DFT results

| crystal | symmetry | system | method | result |
|---|---|---|---|---|
| GeGaSbTe4 | R3m, no. 160 | 2D form, number of layers: 2 | rev-vdW-DF2 | density of states within about 0.2 eV of the Fermi level 0.283 states/eV per atom |
| PbSiGe2 | Pmn21 | - | PBE | lattice constant a 4.194 Å; lattice constant b 8.530 Å; lattice constant c 6.042 Å; density 5.848 g/cm³; mean distance to the nearest neighbour 2.506 Å; shortest distance between two atoms 2.420 Å |